DFT results

Compound, Symmetry, Case, Functional, Mean outward shift of the defect site's first shell of neighbours [Å], Largest shift of a host atom [Å]
Sn2SSe3, Pm, "neutral Sn-on-Se antisite (site 2 of 3), 24-atom cell", PBE+D3(BJ), 0.052, 0.611
Mg₇ZnO₈, "P2/m, no. 10", "neutral Mg vacancy (VMg) (site 2 of 5), 32-atom cell", DFT (PBE), 0.120, 0.149
Sc₅InN₆, "C2/m, no. 12", "neutral N vacancy (VN) (next to 1 In and 5 Sc), 24-atom cell", DFT (PBEsol), 0.045, 0.238
Ga₈P₃As₃Sb₂, "Pm, no. 6", "neutral Ga vacancy (VGa) (site 6 of 8), 32-atom cell", DFT (r2SCAN), -0.240, 0.531
rock-salt ScN, -, "neutral N vacancy (VN), 54-atom cell", DFT (PBE), 0.084, 0.084
Si₄Ge₃C, "P4̄2m, no. 111", "neutral Ge vacancy (VGe) (site 2 of 2), under -3% of biaxial strain in the (001) plane, 32-atom cell", DFT (PBEsol), -0.552, 0.609
Cd₂STe, "P3m1, no. 156", "neutral Cd vacancy (VCd) (next to 3 S and 1 Te), 36-atom cell", DFT (LDA), -0.082, 0.372
Cd3Zn2S3Se2, Cm, "neutral Se vacancy (next to 3 Cd and 1 Zn), 30-atom cell", DFT (r2SCAN), -0.360, 0.588
Sn2Si4C3Ge3, P3m1, "neutral Sn-on-Si antisite (site 1 of 4), 36-atom cell", DFT (PBEsol), 0.176, 0.183
TaPbS₂, "P6₃/mmc, no. 194", "neutral S vacancy (VS), 32-atom cell", DFT (PBEsol), -0.095, 1.496
Hf₂TiVO₈, "Cmm2, no. 35", "neutral O vacancy (Vac_O) (site 2 of 4), 24-atom cell", DFT (PBEsol), 0.305, 0.378
Ga₃Al₂P₄As, "Imm2, no. 44", "neutral antisite Al on the P sublattice (AlP) (next to 3 Al and 1 Ga), 30-atom cell", DFT (PBE), 0.130, 0.183
Bi2Sb4Se2Te7, P1, "neutral Sb vacancy (site 3 of 4), 30-atom cell", PBE+D3(BJ), -0.105, 0.182
CeCo2Si2, I4/mmm, "neutral Co-on-Ce antisite, 25-atom cell", DFT (PBEsol), -0.007, 0.055
PdNiSi₄, "R3̄m, no. 166", "neutral antisite Ni on the Si sublattice (NiSi) (10-fold site), 24-atom cell", DFT (PBEsol), -0.042, 0.165
Te, "C2, no. 5", "neutral Te vacancy (VTe) (site 1 of 2), under -2% of biaxial strain in the (11-20) plane, 24-atom cell", PBE+D3(BJ), -0.103, 0.370
NaCl-type ScC, -, "neutral Sc vacancy (VSc), 54-atom cell", DFT (r2SCAN), 0.139, 0.139
RhCu₅Al₆, "Pmmm, no. 47", "neutral antisite Rh on the Cu sublattice (RhCu) (next to 8 Al, 5 Cu and 1 Rh), 24-atom cell", DFT (PBEsol), 0.004, 0.038
Li2GeTeO6, R3, "neutral Ge vacancy, 40-atom cell", DFT (PBE), 0.139, 0.417
CoNi₃, "Cmmm, no. 65", "neutral Ni vacancy (VNi) (next to 2 Co and 10 Ni), 32-atom cell", DFT (r2SCAN), -0.036, 0.077
Ga₂Al₃Sb₄As, "Cm, no. 8", "neutral antisite Sb on the Al sublattice (SbAl) (site 2 of 3), 30-atom cell", DFT (PBE), 0.255, 0.321
GeSb2Te4, R-3m, "neutral Te vacancy (next to 3 Sb and 3 Te), 28-atom cell", DFT (r2SCAN), -0.097, 0.484
Pb2SeTe, P-1, "neutral Pb-on-Se antisite, 32-atom cell", DFT (PBEsol), 0.066, 0.149
Sc3Ga2N5, C2/m, "neutral N vacancy (site 3 of 3), 30-atom cell", DFT (PBEsol), 0.037, 0.083